Computed values

## corundum-type Mg4Ta2O9 (P-3c1)
r2SCAN results
Vzz at the Ta nucleus: 16.0 ×10²¹ V/m²
EFG asymmetry parameter η at the Ta site: 0.00
absolute value of eQV_zz/h at the tantalum nucleus: 1225 MHz
highest nuclear quadrupole resonance frequency of tantalum: 263 MHz

## Y2Ru5B4 (Fmmm), 99Ru Mössbauer spectrum
r2SCAN results
average isomer shift relative to Ru metal: -0.10 mm/s